non-centrosymmetric orthorhombic Pca21 ZrO2 co-substituted with N on 3.12% of the anion positions and H on 3.12% of the anion positions, stress-free, Zr32O60N2H2 cell, uniform polarization reversal with oxygen crossing the cation planes, through Pbcm by HSE06 on r2SCAN+rVV10 geometries → computed bandgap (at the transition state) 4.89 eV